crystal; symmetry; expt.; functional; result
tetragonal XeF2 (xenon difluoride); I4/mmm; formation enthalpy = -163 kJ/mol, or -0.563 eV/atom (solid, 298 K); r2SCAN+D4; formation energy from the elements -0.7 eV per atom
tetragonal Ca4LaO5; I4/m; -; DFT (r2SCAN); atomic volume 15 Å^3/atom
monoclinic LaSb2Zn; P21/c; -; a learned potential, on a structure that the potential relaxed and DFT didn't; "mean atomic volume of the structure optimised with a machine-learned potential and not with DFT 26.36 Å^3/atom; formation energy from a machine-learning potential on its own relaxed structure without DFT relaxation -0.817 eV per atom; ΔE_MLIP vs. competing phases (MLIP-relaxed, not DFT-relaxed) -6 meV/atom"
cubic Hf3Ni3Sb4; I-43d; -; DFT (r2SCAN); total magnetic moment per atom 0.0 μB per atom